Calculations on the H–Si–NH–Si(O)(O)–F dimer under a strain of −1% with DFT-PBE yield a steric and strain contribution to the energy of 0.35 eV per dimer and an ionization potential of 4.79 eV.
Calculations on CaPb2I6(1 0 3) in No. 119 with rev-vdW-DF2 (remark: perhaps lowered by a distortion) yield a surface energy γ of 0.13 J/m2.
Calculations on the (011) surface of Er2Pt in Pnma with DFT-r2SCAN yield a surface energy γ of 1.26 J/m2.
Calculations on vacancy-ordered double perovskite cesium hexabromostannate(IV) in No. 225 (gap: HSE06, wavelength: 589, thickness: 500) with an independent-particle absorption spectrum (r²SCAN+rVV10, shifted to HSE06's gap) yield a computed energy of the absorption threshold above the fundamental gap of 0.41 eV, a polarization anisotropy of the absorption onset of 0.00 eV, an α(589 nm) of 0.00 per μm, a theoretical maximum solar cell efficiency for a film 500 nm thick of 6.2 %, an index of refraction n for 589 nm light of 1.96 and a birefringence at 589 nm of 0.000.
Calculations on Ni2Rh2Pt in I4/mmm with DFT-r2SCAN yield a magnetic moment per atom of 0.00 Bohr magnetons per atom.
Calculations on ThCBr in No. 12 with r²SCAN+D4 yield a magnetic moment per atom of 0.00 Bohr magnetons per atom.
Calculations on YBr2F in No. 194 with DFT-HSE06 yield a computed band gap of 4.95 eV.
With VASP (RPBE), we obtain for Os3Re/Os(0001) at 400 °C and 100 Pa a lowest energy of exchange with the subsurface layer of -0.43 eV, an Ea(O + H) of 1.62 eV, an E_act for OH + H of 1.06 eV and a log10 of the cleaning time in s of 4.41.
With our DFT code (r²SCAN), we obtain for GeSi alloy (Si content: 20%, Al concentration: 10^17.8/cm³, growth: 600 °C in 10^−1 bar hydrogen, post-growth anneal: 300 °C) a base-10 logarithm of the hole concentration per cm³ of 17.82 and a thermodynamic supersaturation of -0.731 eV.
With DFT-r2SCAN, we obtain for WB3 in C2/m a volumetric mass density of 9.88 g cm⁻³, an energy relative to competing phases of 139 meV/atom, a cohesive energy of 6.81 eV/atom and a density of states at the Fermi level of 0.12 per eV per atom.
Calculations on CaAg2 in Imma with DFT-r2SCAN yield a volumetric mass density of 6.15 g cm⁻³, an energy relative to competing phases of -27 meV/atom, a cohesive energy of 2.89 eV/atom and a density of states at the Fermi level of 0.36 per eV per atom.
With DFT-r2SCAN, we obtain for ErCu2Si2 in No. 139 a V/N of 15.3 Å3/atom.
With DFT-r2SCAN, we obtain for RbBeVO4 in No. 216 a V/N of 16.0 Å3/atom.
With VASP (PBEsol with hybrid band edges), we obtain for GaSe, doped with 10^18 cm⁻³ Zn, grown at 900 °C with anion share 0.9 a base-10 logarithm of the hole concentration per cm³ of 15.43, an acceptor ionization energy of 0.239 eV, a log10 of the compensating charge density in cm⁻³ of 17.55, a log10 of the solubility limit in cm⁻³ of 18.24 and a thermodynamic supersaturation of -0.100 eV.
With vdW-DF3-opt2, we obtain for HgNb2Te4 in No. 156 a ΔHf of -0.34 eV/atom.
With DFT-HSE06, we obtain for MoSBr in No. 216 a computed Eg^dir of 1.80 eV.
When Pb2Al2O5 (cubic) is measured, the density is 6650 kg/m³. With DFT-r2SCAN, we obtain for Pb2Al2O5 in No. 46 a volumetric mass density of 7.97 g cm⁻³, an energy relative to competing phases of 155 meV/atom and a cohesive energy of 5.24 eV/atom.
Calculations on LiAs4O6I in No. 191 with r²SCAN+rVV10 yield a ΔHf of -1.26 eV/atom.
Calculations on CsCaAs in No. 129 with r²SCAN+rVV10 yield a B of 24 GPa, an elastic shear modulus of 12 GPa and a Young's modulus of 31 GPa.
Calculations on NbSiS(0 1 1) in No. 71 with DFT-PBE yield a surface energy γ of 1.02 J/m2.
Calculations on SnBO3 in R-3 with DFT-HSE06 yield a computed band gap of 3.99 eV.
With DFT-PBEsol, we obtain for ErCuHg2 in No. 216 (remark: 4f moments left out) a magnetic moment per atom of 0.00 Bohr magnetons per atom.
Calculations on BaRu2B2(1 1 0) in No. 70 with DFT-r2SCAN yield a surface energy γ of 1.27 J/m2.
With DFT-r2SCAN, we obtain for Rh2Ga9 in No. 7 a volumetric mass density of 7.72 g cm⁻³, an energy relative to competing phases of 5 meV/atom, a cohesive energy of 3.65 eV/atom and a density of states at the Fermi level of 0.22 per eV per atom.